DFT results

Calculations on triclinic CoV3O6 (P1) with r2SCAN+U yield a cell volume per atom of 10.1 Å³/atom.
Calculations on monoclinic Sr2NbMoO6 (P21/c) with r2SCAN+rVV10 yield a cell volume per atom of 12.9 Å³/atom.